Computed values

When tetragonal InAl2P3 (I-4m2) (+2% (001) biaxial strain, out-of-plane dimension fixed) is calculated with PET-OMat-S (machine-learned potential), the elastic strain energy is 9.053 meV/atom and the average in-plane stress (σxx + σyy)/2 (tensile > 0) is 3.087 GPa.